When a neutral antimony-site vacancy in Ca2MgSbBi in Cmc21, No. 36 (30-atom cell, from the pure elements) is calculated with PBEsol, the formation energy E_f is 3.25 eV. We ran BEEF-vdW on In6SnP4As2Sb in C2 (middle pair) (remark: doubtful: it includes the strain energy of another functional's geometry) and found that its E_int of the pair (< 0 for attraction) is -0.010 eV. When NaGaAs(001) in C2/m, No. 12 (14.2 Å film) is calculated with PBEsol, the electron affinity χ is 2.61 eV. We ran N12 on a neutral native gold interstitial in Au2Ag in I41/amd, No. 141 (24-atom cell, Au-rich) (remark: doubtful: it includes the strain energy of another functional's geometry) and found that its formation energy E_f is 4.10 eV. When a neutral ytterbium-on-manganese antisite defect in spinel Yb2MnS4 (28-atom cell) is calculated with PBEsol, the average displacement of first-nearest-neighbor atoms away from the defect site is 0.229 Å and the maximum host-atom displacement Δr_max is 0.233 Å. When Zr2Ta3Ge4(010) in P21/c, No. 14 (13.9 Å film) is calculated with optB86b-vdW (remark: doubtful: it includes the strain energy of another functional's geometry), the surface energy is 2.33 J/m^2. We ran Stillinger-Weber (force field) on ordered Hg0.2Zn0.8S0.4Te0.6 in R3m, No. 160 and found that its lowest Γ-point phonon frequency excluding acoustic modes (imaginary reported as negative) is 32.56 cm⁻¹. When a neutral phosphorus-site vacancy (next to 4 Ga) in ordered Ga0.75Al0.25P in I212121, No. 24 (32-atom cell) is calculated with r2SCANh, the computed gap between the highest occupied and lowest unoccupied levels is 0.000 eV and the largest single-site spin moment (m_max) is 0.082 μB. We ran r²SCAN on LaCoAl(010) in P21/c, No. 14 (8.8 Å film) and found that its average nearest-neighbour interatomic distance is 2.364 Å, its slab thickness between the outermost nuclei is 7.490 Å and its minimum interatomic distance is 2.281 Å. We ran r²SCAN on a neutral barium-site vacancy in ordered BaMg1.5Zn0.5 in R-3m, No. 166 (24-atom cell) and found that its average displacement of first-nearest-neighbor atoms away from the defect site is 0.009 Å and its maximum host-atom displacement Δr_max is 0.663 Å. When the (100) surface of Y3GeC in Cmcm (3.7 Å film) is calculated with HSE06 (remark: doubtful: the cells may differ in a second way, such as a distortion that only some of them made, so their differences needn't come from the stated change), the work function Φ is 2.67 eV. When a two-dimensional crystal of WMo2SSe5 in Cm, No. 8 (2 layers) is calculated with r2SCAN+D3(BJ) (remark: doubtful), the ionization potential (IP) is 5.50 eV. We ran MS-PBEl on a neutral Si-on-Ga antisite in PtGaSi in F-43m (48-atom cell, from the pure elements) (remark: doubtful: it includes the strain energy of another functional's geometry) and found that its formation energy E_f is 0.10 eV. We ran PBEsol+DMFT on a (101) film of Pt3Ga (about 9 Å thick, with Co for the outermost Pt) and found that its largest screened d-shell local moment in the paramagnetic phase is 1.756 μB and its largest equal-time local magnetic moment of any d shell is 1.927 μB. When oxygen at the nitrogen position (site 2 of 3) in Ti4V2C3N3 in P3m1, No. 156 (11.1% O) is calculated with PBEsol+DMFT, the largest screened d-shell local moment in the paramagnetic phase is 0.268 μB and the largest equal-time local magnetic moment of any d shell is 1.772 μB. We ran HSE06 on ZrAg5 in C2/m, No. 12 and found that its mean density of states in a window of roughly ±0.4 eV centred on EF is 0.380 states/eV per atom.